Computed values

amorphous InGaZnO4, O atom (bonded to 1 In and 2 Ga; to 2 In and 2 Ga without the defect; 3.62 Å from the defect) at interstitial H (charge +1; as a hydroxyl; nearest metals Zn at 2.2 Å, Zn at 2.4 Å, Zn at 2.7 Å, In at 2.7 Å and In at 2.9 Å); DFT (r2SCAN) (remark: not checked against measurements; a learned potential made the glass; without the cell's charged background, about 0.2 eV higher per unit of positive charge; with the core hole its sign may differ); O 1s XPS binding energy shift (initial-state approximation) referenced to the mean of all O sites in the defect-free film: 0.06 eV; O 1s binding energy shift without final-state effects, relative to the same atom in the absence of the defect: 0.16 eV